Simulation summary

When an O atom (bonded to 1 In, 1 Ga and 1 Zn; to 2 In, 1 Ga and 1 Zn without the defect; 3.75 Å from the defect) at an O vacancy holding one H (charge -1; as H on metal; the missing O was bonded to 2 In, 1 Ga and 1 Zn; nearest metals Zn at 1.7 Å, Ga at 1.7 Å, In at 2.0 Å, In at 2.3 Å and Zn at 3.2 Å) in a-InGaZnO4 obtained at a quenching rate of 3 K ps⁻¹ is calculated with r2SCAN (remark: such values missed their lab check; a learned potential made the glass; it may ionize in a larger cell; metals trap two of the electrons, and in HSE06 such forms are almost never as stable as charge +1), the C_Q (e²qQ/h) of ¹⁷O is 4.22 MHz and the EFG asymmetry parameter η is 0.46.